First-principles data

crystal; case; functional; remark; quadrupole coupling C_Q of ¹⁷O [MHz]
amorphous oxide with a metal composition of In:Ga:Zn = 1:3:6; "O atom (bonded to 4 Zn; 3.71 Å from the defect) at an O vacancy holding one H (charge +1; as H on metal; the missing O was bonded to 2 Ga and 2 Zn; nearest metals Ga at 1.9 Å, Zn at 2.1 Å, Zn at 2.5 Å, Ga at 3.0 Å and Zn at 3.1 Å)"; HSE06 on r²SCAN geometries; "such values missed their lab check; a learned potential made the glass"; 2.40
amorphous InGaZnO4 of low density (4.75 g/cm³); "O atom (bonded to 2 In and 1 Zn; to 2 In and 2 Zn without the defect; 2.69 Å from the defect) at interstitial H (charge +1; as a hydroxyl; nearest metals Zn at 2.5 Å, Ga at 2.6 Å, Zn at 2.6 Å, In at 2.6 Å and In at 2.8 Å)"; LAK on r²SCAN geometries; "such values missed their lab check; a learned potential made the glass"; 4.38